Calculated properties

Task: estimate the r2SCAN meta-GGA result for a carbon-on-nitrogen substitution in ferroelectric NaNO$_2$ (25% C).
Answer: total spin magnetic moment of the cell 1 μ_B and maximum site-projected spin moment 0.296 μ_B

Task: estimate the r2SCAN meta-GGA result for a neutral iridium vacancy (4-fold site) in tetragonal thorium iridium silicide (ThIr$_2$Si$_2$) [P4/nmm, #129] (30-atom cell).
Answer: mean radial shift ⟨Δr⟩ of the defect's first neighbours (negative if inward) -0.035 Å and maximum host-atom displacement 0.080 Å

Task: estimate the revTPSS result for a sheet of Ga4Se3S [Cm] (2 layers) (remark: doubtful).
Answer: electron affinity χ 3.71 eV

Q: What does PET-OMat-S+D3(BJ) (machine-learned potential) give for monoclinic ordered MoSe$_{1.5}$Te$_{0.5}$ [Cm, #8]?
A: The lowest zone-center optical phonon frequency (negative if imaginary) is 25.88 1/cm.

Experimentally, bulk GeO2 (hexagonal, quartz type, P3121) has a band gap of 6.6 eV.
Task: estimate the HSEsol result for the (0001) surface of α-quartz GeO2 [P3221] (11.4 Å film).
Answer: calculated minimum vertical band gap 5.702 eV

Q: What does DFT (PBEsol) give for a thin (100)-oriented layer of chromium oxide (CrO$_2$) (about 9 Å thick, with Se for the outermost O)?
A: The net spin moment is 0.69 Bohr magnetons per atom.

Q: What does DFT (PBE) give for monoclinic GeSi$_5$ [C2/m, #12]?
A: The calculated VBM–CBM gap is 0.57 eV.

Task: estimate the r2SCAN meta-GGA result for Cl substituting for S in a sheet of HfSnS2Se2 (8.33% Cl) (remark: doubtful).
Answer: vacuum work function 5.72 eV

Task: estimate the HSE06 hybrid DFT result for the (010) facet of monoclinic sodium cobalt gallium oxide (Na$_2$CoGaO$_4$) [C2/m, #12] (5.9 Å film).
Answer: electron affinity χ 2.36 eV

Q: What does DFT (PBEsol) give for CsErSe₃S [Aem2] (remark: not the ground state)?
A: The electronic DOS in a window of about ±0.4 eV centered on the Fermi energy is 0.892 states/eV per atom, the DOS spin polarization near E$_F$ is -78.17 %, the maximum site-projected spin moment is 2.653 μ_B and the alloy formation enthalpy from the P4/nbm parent compounds CsErSe$_4$ and CsErS$_4$ is 10.98 meV/atom.

Task: estimate the PBE+D3(BJ) result for monoclinic BiInSTe$_2$ [Cm, #8].
Answer: frequency of the highest optical mode at Γ in the computed cell 196.4 1/cm

Task: estimate the DFT (PBE) result for CuPt-ordered InP$_{0.5}$As$_{0.5}$.
Answer: lattice parameter along the a axis 4.284 Å, c 21.00 Å, density 5.007 g/cc, average nearest-neighbor distance ⟨d$_{NN}$⟩ 2.602 Å and minimum interatomic distance 2.579 Å